First-principles data

At the DFT (PBEsol) level, a neutral Si vacancy (V<sub>Si</sub>) (site 3 of 3) in orthorhombic Ti<sub>3</sub>Nb<sub>3</sub>Si<sub>4</sub> (titanium niobium silicide) in Amm2, orthorhombic (30-atom supercell) shows a DOS near E<sub>F</sub> (about ±0.4 eV) of 0.587 states/eV per atom. At the PET-OMAD-S (machine-learned potential) level, AgSbS2 in Pnma shows an E<sub>form</sub> of -0.21 eV per atom. In experiments on AgSbS2 (phase not stated), the formation enthalpy is -103 kJ/mol, or -0.267 eV/atom (298 K, EMF). At the HISS level, tetragonal SrLa<sub>2</sub>S<sub>2</sub>F<sub>4</sub> in I4/mmm, tetragonal shows a calculated bandgap energy of 3.13 eV. At the PBEsol+D3(BJ) level, a slab cut parallel to the (001) plane of Au<sub>2</sub>Ag<sub>3</sub>Zn<sub>6</sub> intermetallic (~10 Å thick, indexed on the ordered crystal's axes) (remark: doubtful) shows a DOS near E<sub>F</sub> (about ±0.2 eV) of 0.301 states/eV per atom. At the HSE12s level, P incorporated on the S sublattice (P<sub>S</sub>) (site 2 of 2) in a sheet of In<sub>4</sub>Se<sub>3</sub>S (1 out of 4) shows a VBM depth below vacuum of 6.40 eV. According to r2SCAN meta-GGA, a slab cut parallel to the (010) plane of Tl<sub>2</sub>Se<sub>5</sub> (thallium selenide) (≈12 Å thick, Se → S substitution at the outermost Se sites) has a VBM depth below vacuum of 4.98 eV. According to DFT (PBEsol), ZnTa2O6 in C2 has a bulk modulus of 109 GPa. At the r2SCAN meta-GGA level, cubic Hf<sub>6</sub>PtSn intermetallic in Pm-3, cubic shows a DOS near E<sub>F</sub> (about ±0.4 eV) of 0.880 states/eV per atom. According to SevenNet-0 (machine-learned potential), Bi incorporated on the Sb sublattice (Bi<sub>Sb</sub>) in orthorhombic Sr<sub>2</sub>Rh<sub>5</sub>Sb<sub>4</sub> (strontium rhodium antimonide) in Fmmm, orthorhombic (1 out of 12) has a substitution energy of 0.72 eV. According to r2SCAN+D3(BJ), a neutral La antisite on the Ca site (La<sub>Ca</sub>) in rhombohedral Ca<sub>2</sub>LaN<sub>2</sub> (calcium lanthanum nitride) in R-3m, rhombohedral (35-atom supercell) has an avg. 1NN radial relaxation around the defect (+ outward, − inward) of -0.123 angstrom and a greatest distance moved by any host atom of 0.125 angstrom. At the HSE06 hybrid DFT level, Ru incorporated on the Cd sublattice (Ru<sub>Cd</sub>) in ilmenite CdSnO<sub>3</sub> in R-3, rhombohedral (1 out of 8) shows a calculated maximum bandgap in the neighbourhood of the Fermi energy of 2.490 eV, a calculated energy gap between occupied and unoccupied states of 0.348 eV, a net spin magnetic moment per cell of 0.000 μB and a largest local magnetic moment (spin contribution) of 0.000 μB. Measurements on undoped CdSnO3 (ilmenite, R-3) find a band gap of 3.07 eV. At the DFT (PBEsol) level, a (110) film of Ba2AuSb (about 12 Å thick (on the ordered crystal's own axes), with Bi for the outermost Sb) shows a mean nearest-neighbour (NN) spacing of 3.355 angstrom, an out-of-plane distance between the outermost atoms of 8.746 angstrom and a substituent–host nearest-neighbor distance in the film of 3.518 angstrom. At the N12 level, orthorhombic Ba<sub>2</sub>PbF<sub>6</sub> (barium lead fluoride) in Immm, orthorhombic shows a hole eff. mass (directional harmonic avg.) of 3.449 m_0. According to r2SCAN+rVV10, Li substituting for Ge in rutile GeO2 in P42/mnm (1 in 8) has a substitution energy of 6.41 eV. According to DFT (PBEsol), hexagonal Y<sub>3</sub>MnAl<sub>3</sub>Ge<sub>2</sub> (yttrium manganese aluminum germanide) in P-62m, hexagonal has a ρ of 5.308 g/cm^3, a mean nearest-neighbour (NN) spacing of 2.712 angstrom, a unit cell dimension a of 6.890 angstrom, a c lattice constant of 4.170 angstrom and an avg. distance from Ge to its 9 NNs of 2.871 angstrom. According to MACE-MPA-0 (machine-learned potential), Nb2S3 in C2/m has a bulk modulus of 61 GPa. According to DFT (PBEsol), a neutral Mg vacancy in MgLa3O in Pm-3m (40-atom cell) has a DOS near E<sub>F</sub> (about ±0.4 eV) of 0.917 states/eV per atom. At the MACE-MPA-0 (machine-learned potential) level, rhombohedral Zr<sub>3</sub>NbC<sub>2</sub>N<sub>2</sub> in R-3m, rhombohedral shows an E<sub>form</sub> of -1.26 eV per atom. At the HSEsol level, a neutral Ni antisite on the Fe site (Ni<sub>Fe</sub>) (next to 3 Co, 4 Fe, 3 Ni and 2 Pd) in monoclinic Fe<sub>6</sub>Co<sub>2</sub>PdNi<sub>3</sub> intermetallic in P2/m, monoclinic (24-atom supercell) shows a largest local magnetic moment (spin contribution) of 3.340 μB. At the r2SCAN meta-GGA level, a MnP-type PdSi(110) slab in Pnma, orthorhombic (5.8 Å slab) shows a surface energy γ of 1.44 J m-2. According to PET-MAD-S 1.6 (machine-learned potential), tetragonal MgCd<sub>2</sub>Y<sub>4</sub>Ag intermetallic in I4mm, tetragonal has a bulk modulus of 55 GPa. At the r2SCAN meta-GGA level, Fe incorporated on the Cu sublattice (Fe<sub>Cu</sub>) (next to 6 Ag and 6 Cu) in tetragonal Ag<sub>2</sub>Cu<sub>3</sub> intermetallic in P4<sub>2</sub>/m, tetragonal (1 out of 18) shows a substitution energy of 0.81 eV. According to r2SCAN meta-GGA, the (100) surface of CaMnRuSi2 in I-4m2 (4.0 Å film) has a WF of 3.48 eV. According to r2SCANh, a neutral Mg vacancy (V<sub>Mg</sub>) (site 1 of 2) in monoclinic MgZnSiO<sub>4</sub> in C2/m, monoclinic (28-atom supercell) has a calculated maximum bandgap in the neighbourhood of the Fermi energy of 4.267 eV, a net spin magnetic moment per cell of 2 μB and a largest local magnetic moment (spin contribution) of 0.259 μB. At the HSE06 hybrid DFT level, Mn incorporated on the Fe sublattice (Mn<sub>Fe</sub>) in cubic V<sub>3</sub>Fe intermetallic in Pm-3n, cubic (1 out of 8) shows a substitution energy of 0.73 eV. At the HSE06 hybrid DFT level, monoclinic Mn<sub>2</sub>Pd<sub>3</sub>Ag<sub>5</sub>Au intermetallic in Cm, monoclinic shows a DOS near E<sub>F</sub> (about ±0.4 eV) of 0.272 states/eV per atom, a spin polarization near the Fermi level of -14.01 % and a largest local magnetic moment (spin contribution) of 4.536 μB. At the r2SCAN meta-GGA level, Mn4Al13Si4 in I-4m2 (remark: doubtful: the run may have ended in a false, metastable or unconverged electronic or spin state) shows a largest local magnetic moment (spin contribution) of 0.697 μB. At the DFT (PBEsol) level, a neutral Co antisite on the Ru site (Co<sub>Ru</sub>) in tetragonal LaRuCoB<sub>2</sub> (lanthanum ruthenium cobalt boride) in I-4m2, tetragonal (25-atom supercell, referenced to the pure elements) shows a formation energy E<sub>f</sub> of -0.05 eV. According to DFT (PBEsol), the (110) surface of SrSc4Ni5 in P4/mmm (6.8 Å film) has a calculated bandgap energy of 0.00 eV. At the HISS level, HfZrAl4 in F-43m shows a DOS near E<sub>F</sub> (about ±0.4 eV) of 0.229 states/eV per atom. At the DD-r2SCANH level, a neutral Rb interstitial (Rb<sub>i</sub>) in tetragonal RbTlClBr in P4/mmm, tetragonal (32-atom supercell) shows a calculated maximum bandgap in the neighbourhood of the Fermi energy of 2.988 eV, a net spin magnetic moment per cell of 1 μB and a largest local magnetic moment (spin contribution) of 0.104 μB. At the r2SCAN meta-GGA level, tetragonal Sr<sub>3</sub>CaCu<sub>2</sub>Sb<sub>2</sub> (strontium calcium copper antimonide) in P-4m2, tetragonal (remark: doubtful) shows an effective mass of electrons of 0.17 m_0.